Calculated properties

We ran BEEF-vdW on Au substituting for Cu in CaMgCu [P4/nmm] (25% Au) and found that its density of states within about 0.4 eV of the Fermi level is 0.574 states/eV per atom. We ran optPBE-vdW on tetragonal Ga1 Pd2 Y3 [P4/mmm] and found that its density of states within about 0.4 eV of the Fermi level is 0.622 states/eV per atom.